Computed values

r2SCAN meta-GGA predicts that ZrP$_{2}$ (Pnma) has a volumetric mass density of 5.03 g/cc, a cohesive energy E$_{c}$ of 5.24 eV/atom and a DOS(E$_{F}$) of 0.13 per eV per atom. In the lab, it shows a density of 5.098 g/cm³ (X-ray).
r2SCAN meta-GGA gives cubic AlKO$_{2}$ a volumetric mass density of 2.56 g/cc, an energy above the convex hull of competing phases of 80 meV atom⁻¹ and a cohesive energy E$_{c}$ of 5.26 eV/atom.
r2SCAN+rVV10 gives InV$_{2}$ (I4/mmm) a volumetric mass density of 7.47 g/cc, an energy above the convex hull of competing phases of 18 meV atom⁻¹, a cohesive energy E$_{c}$ of 4.21 eV/atom and a DOS(E$_{F}$) of 0.98 per eV per atom.
r2SCAN meta-GGA gives InMoZr$_{2}$ (P4/mmm) a volumetric mass density of 7.98 g/cc, an energy above the convex hull of competing phases of 9 meV atom⁻¹, a cohesive energy E$_{c}$ of 5.13 eV/atom and a DOS(E$_{F}$) of 0.55 per eV per atom.
r2SCAN meta-GGA gives NiLaLi (Cmcm) a volumetric mass density of 5.07 g/cc, an energy above the convex hull of competing phases of 19 meV atom⁻¹, a cohesive energy E$_{c}$ of 3.54 eV/atom and a DOS(E$_{F}$) of 0.79 per eV per atom.
r2SCAN meta-GGA predicts that SrAs$_{2}$P (P$\bar{1}$) has a volumetric mass density of 4.56 g/cc, an energy above the convex hull of competing phases of 24 meV atom⁻¹, a cohesive energy E$_{c}$ of 3.45 eV/atom and a DOS(E$_{F}$) of 0.03 per eV per atom.
HSE06+D3 gives ZrTeSe (P3m1) a volumetric mass density of 6.36 g/cc and an energy above the convex hull of competing phases of 6 meV atom⁻¹.
r2SCAN meta-GGA predicts that cubic Mg$_{2}$Ge has a volumetric mass density of 3.12 g/cc, an energy above the convex hull of competing phases of -101 meV atom⁻¹ and a cohesive energy E$_{c}$ of 2.79 eV/atom. Experiment gives it a density of 3.08 g/cm³ (antifluorite).